Computed values

Task: estimate the transition-state theory on rev-vdW-DF2//r²SCAN+rVV10 result for SiH3Cl adsorbed on a-HfO$_{2}$ with an OH site density of 6.7 sites/nm² (A = 1.19 nm², P = 10 Pa) (remark: not checked against measurements; one patch of a glass that a learned potential made).
Answer: log10(θ) at adsorption-desorption equilibrium for the intact molecule, 250 °C, reactions ignored -8.7

Q: What does r²SCAN+rVV10 give for the reaction [C4H7O2]* + Mo(CO)6 → [C4H7O2]Mo(CO)5* + CO at a full inhibitor layer of butanoic acid (bound by nPrCOOH → C4H7O2* + ½ H2; 5.6 per nm²), less one molecule per cell, on pristine TiN(100) (1.78 nm² supercell) (remark: an unconfirmed saddle)?
A: The r‡(Mo–O) for the reacting atoms is 2.79 Å and the r‡(Mo–C) for the reacting atoms is 3.61 Å.